Computed values

| crystal | space group | system | method | electron affinity [eV] |
|---|---|---|---|---|
| Sc<sub>3</sub>BiS<sub>6</sub> (010) surface | P2<sub>1</sub>/m | slab thickness = 7.5 Å | TM | 4.09 |
| magnesium ditelluride (MgTe<sub>2</sub>) | Pnnm | (010) facet, slab thickness = 14.1 Å | HSE06 | 3.81 |